Compound; Symmetry; Theory; Remark; Hole effective mass (harmonic mean over directions) [m0]
monoclinic Br1 Cs5 F4; C2/m, monoclinic; DFT-r2SCAN; doubtful; 2.840
Te4Bi3AsSe2; Cm; optPBE-vdW; doubtful: the gap is so narrow that the bands may be inverted; 0.331
KNaTeBr6; P312; DFT-r2SCAN; doubtful; 3.841
trigonal Li2TeO3 (lithium tellurite); P321, trigonal; TASK; -; 2.401